Calculated properties

mBEEF predicts that H_i^{0} in trigonal RhZr6Sb2 [No. 157] (27-atom cell, from the pure elements) (remark: doubtful: it includes the strain energy of another functional's geometry) has a formation energy of -0.5 eV.
r2SCAN+D3(BJ) predicts that Cu_Se^{0} in cubic Cu3MoSe4 [No. 215] (32-atom cell, from the pure elements) has a formation energy of 3.0 eV.
PBEsol predicts that V_Bi^{0} in tetragonal BiPtCa4O [No. 107] (35-atom cell, from the pure elements) has a formation energy of 2.7 eV.
HSE06 gives Pd_i^{0} in kotulskite (palladium monotelluride) (32-atom cell, Te-rich) (remark: doubtful: it includes the strain energy of another functional's geometry) a formation energy of 1.1 eV.
r2SCAN+SOC gives Ti_Au^{0} in hexagonal AuTi3N2 [No. 194] (48-atom cell, from the pure elements) (remark: doubtful: it includes the strain energy of another functional's geometry) a formation energy of 0.2 eV.
LDA gives V_Ga^{0} (site 2 of 8) in triclinic Ga8Se3S5 [No. 1] (32-atom cell, from the pure elements) (remark: doubtful: it includes the strain energy of another functional's geometry) a formation energy of 2.3 eV.
r2SCAN gives a neutral O vacancy (site 4 of 8) in Cd4Sn5GeO16 [P-1] (52-atom cell, from the pure elements) (remark: doubtful: the cell isn't fully relaxed) a formation energy of 3.6 eV.
r2SCAN+SOC gives V_Hf^{0} (site 2 of 2) in orthorhombic Hf2ScCaN4 [No. 74] (32-atom cell, from the pure elements) (remark: doubtful: it includes the strain energy of another functional's geometry) a formation energy of 7.0 eV.